Within WC, Tl3AsSe3 in R3m (+2% biaxial strain in the (10-10) plane) is found to have a calculated band-gap energy of 0.4 eV. Experimentally, unstrained Tl3AsSe3 (R3m) has a band gap of 1.3 eV.
w-InN was studied in HSE06 hybrid DFT, where its calculated band-gap energy equals 0.7 eV. Measurements on InN (P63mc) find a band gap of 0.7 eV (300 K, direct).